| crystal | symmetry | case | theory | remark | result |
|---|---|---|---|---|---|
| TeSe₂ | #166 | - | r²SCAN + SOC | The undoped crystal's own electrons and holes change the coefficient by 10 μV/K or more up to 10¹⁹ per cm³ at 300 K, up to 10²⁰ at 600 K and up to 10²⁰ at 900 K, and the second set's often at heavier doping and lower temperature too. Those values, of which some even have their sign reversed, hang on the gap, and on giving electrons and holes the same relaxation time. r2SCAN usually makes a gap too narrow. HSE06 gives these bands a gap of 0.32 eV | Seebeck coefficient S (undoped, DOS scattering, 300 K) -266 uV/K; Seebeck coefficient S (undoped, DOS scattering, 600 K) -147 uV/K; Seebeck coefficient S (undoped, DOS scattering, 900 K) -105 uV/K |
| Bi₃SbTe₆ | #166 | - | r²SCAN + SOC | The undoped crystal's own electrons and holes change the coefficient by 10 μV/K or more up to 10¹⁹ per cm³ at 300 K, up to 10²⁰ at 600 K and up to 10²⁰ at 900 K, and the second set's often at heavier doping and lower temperature too. Those values hang on the gap, and on giving electrons and holes the same relaxation time. r2SCAN usually makes a gap too narrow. HSE06 gives these bands a gap of 0.12 eV | Seebeck coefficient S (undoped, DOS scattering, 300 K) -31 uV/K; Seebeck coefficient S (undoped, DOS scattering, 600 K) -91 uV/K; Seebeck coefficient S (undoped, DOS scattering, 900 K) -93 uV/K |
| SrRu₂O₆ | #162 | evaluated at temperature T = 600 K | r²SCAN | - | phonon frequency at which cumulative κ_lat reaches 50% of the total 74 cm⁻¹; phonon frequency at which cumulative κ_lat reaches 90% of the total 273 cm⁻¹ |
| AgRuF6 | R-3 | - | HSE06 | - | clamped-ion dielectric permittivity ε(∞) 3.38; refraction index 1.84; Δn 0.089; sub-gap reflectivity R 0.087; electronic polarizability 12.4 Å³ per formula unit |